Computed values

compound & space group & system & functional & result \\
\hline
(11$\bar{2}$0)-oriented hexagonal SmPdP surface & P6$_3$/mmc, hexagonal & 4.1 Å slab & DFT (PBEsol) & work function 3.78 eV \\
NiAs-type SnCu & P63/mmc & Ga substituting for Sn, 1 in 16 & HSE06 hybrid DFT & substitution energy 0.06 eV \\